Within r²SCAN, AgPt9Y2 (P4/mmm) is found to have a DOS within ~0.4 eV of EF of 0.750 states/eV per atom.
A neutral Al-on-Y antisite (Al_Y) (next to 2 Al and 5 Ga) in ordered YGa0.75Al0.25 (Pmm2) (cell size N_atoms = 32) was studied in r²SCAN, where its DOS within ~0.4 eV of EF equals 0.661 states/eV per atom.
Within PBEsol, a neutral La vacancy in La2RuPt3As4 (P-4m2) (30-atom cell, from the pure elements) is found to have a defect formation energy of 4.4 eV.
Within HSE06, the (10-11) BiLaO3 surface (R-3) (d_slab = 10.2 Å) is found to have a computed Eg of 3.9 eV.